crystal  system  theory  remark  position of the Γ conduction-band minimum relative to Ec before doping [eV]  doping-induced change in the conduction valley offset EΓ − Ec [eV]  energy of the conduction valley at 0.94 along Γ→M above the CBM, undoped host [eV]  change on doping of the conduction-band valley energy at 0.94 from Γ to M relative to EC [eV]
GaAlAs2 (P-4m2) with Zn on 3.12% of the Ga sites (3.4×10²⁰ cm⁻³)  ordered alloy, periodic array of neutral dopants, at the undoped r2SCAN lattice, no spin-orbit coupling  r2SCAN  not checked against measurements  0.074  -0.002  0.304  -0.007